Simulation summary

gas-phase reaction SiCl4 + H2O → SiCl3(OH) + HCl / PBE0-D3(BJ) (remark: not checked against measurements; the barrier from the reactants' complex may be much higher) / activation enthalpy at 298 K (one step, from separated reactants): 81.1 kJ/mol / activation entropy at 298 K and 1 bar (one step, from separated reactants): -135 J/(mol K)
gas-phase oxidative addition WCp2 + HCl → WHCp2Cl / r2SCAN-D4//ωB97X-D3(BJ) (remark: the same calculation in ωB97M-V missed its lab check on activation energies; strong spin-orbit coupling is left out) / activation enthalpy at 298 K (from separated reactants, triplet path): -38.6 kJ/mol
gas-phase reaction NiBr2 + NH3 → NiBr(NH2) + HBr / ωB97M-V//PBE0-D3(BJ) (remark: not checked against measurements; the saddle lies below the separated products; the barrier from the reactants' complex may be much higher) / activation enthalpy at 298 K (one step, from separated reactants): 89.6 kJ/mol / Gibbs energy of activation at 298 K and 1 bar (one step, from separated reactants): 124 kJ/mol / Gibbs energy of activation at 500 K and 1 bar (one step, from separated reactants): 149 kJ/mol / Gibbs energy of activation at 700 K and 1 bar (one step, from separated reactants): 173 kJ/mol
gas-phase reaction PH2Me → PH + CH4 / ωB97M(2)//PBE0-D3(BJ) (remark: not checked against measurements; the program warned about an electronic state; the products need a change of spin) / activation enthalpy at 298 K (one step): 261.6 kJ/mol
gas-phase reaction GeCl4 + H2O → GeCl3(OH) + HCl / ωB97M-V//PBE0-D3(BJ) (remark: not checked against measurements; the barrier from the reactants' complex may be much higher) / activation enthalpy at 298 K (one step, from separated reactants): 91.4 kJ/mol / Gibbs energy of activation at 298 K and 1 bar (one step, from separated reactants): 132 kJ/mol / Gibbs energy of activation at 500 K and 1 bar (one step, from separated reactants): 160 kJ/mol / Gibbs energy of activation at 700 K and 1 bar (one step, from separated reactants): 187 kJ/mol
the gas-phase reaction Ir(thd)(CO)2 + H2 → IrH(CO)2 + Hthd, thd: 2,2,6,6-tetramethyl-3,5-heptanedionato / ωB97M-V//PBE0-D3(BJ) (remark: not checked against measurements; the saddle lies below the separated products; oxidative addition wasn't searched) / activation enthalpy at 298 K (one step, from separated reactants): 131.8 kJ/mol / Gibbs energy of activation at 298 K and 1 bar (one step, from separated reactants): 161 kJ/mol / Gibbs energy of activation at 500 K and 1 bar (one step, from separated reactants): 183 kJ/mol / Gibbs energy of activation at 700 K and 1 bar (one step, from separated reactants): 206 kJ/mol
the gas-phase reaction SbH2(iBu) → SbH3 + Me2C=CH2 / PBE0-D3(BJ) (remark: not checked against measurements) / activation enthalpy at 298 K (one step): 227.5 kJ/mol / activation entropy at 298 K and 1 bar (one step): 0 J/(mol K)
the gas-phase reaction Al(C2H5)2F → AlH(C2H5)F + C2H4 / r2SCAN+rVV10//PBE0-D3(BJ) (remark: the same calculation in ωB97M-V missed its lab check on main-group barriers; the saddle lies below the separated products) / activation enthalpy at 298 K (one step): 122.2 kJ/mol
the gas-phase reaction RuCl3 + SiH4 → RuHCl2 + SiH3Cl / ωB97M-V//PBE0-D3(BJ) (remark: not checked against measurements; unsure, as CCSD(T) disagrees; the reactants first form a complex; oxidative addition wasn't searched) / activation enthalpy at 298 K (one step, from separated reactants): -14.5 kJ/mol / Gibbs energy of activation at 298 K and 1 bar (one step, from separated reactants): 28 kJ/mol / Gibbs energy of activation at 500 K and 1 bar (one step, from separated reactants): 57 kJ/mol / Gibbs energy of activation at 700 K and 1 bar (one step, from separated reactants): 86 kJ/mol
gas-phase reaction IrCl(PF3)2 + H2 → IrH(PF3)2 + HCl / PBE0-D3(BJ) (remark: not checked against measurements; the saddle lies below the separated products; oxidative addition wasn't searched) / activation enthalpy at 298 K (one step, from separated reactants): 31.5 kJ/mol / activation entropy at 298 K and 1 bar (one step, from separated reactants): -106 J/(mol K)
gas-phase abstraction Ru(EtCp)(dmpd) + OH → Ru(cyclo[C(CH2CH2)CHCHCHCH])(dmpd) + H2O, dmpd: 2,4-dimethylpentadienyl / ωB97M-V//ωB97X-D3(BJ) (remark: this method missed its lab check on activation energies) / activation enthalpy at 298 K (from separated reactants, doublet path): -18.2 kJ/mol
gas-phase reaction W(OiPr)6 → WH(OiPr)5 + Me2CO / ωB97M(2)//PBE0-D3(BJ) (remark: not checked against measurements) / activation enthalpy at 298 K (one step): 216.4 kJ/mol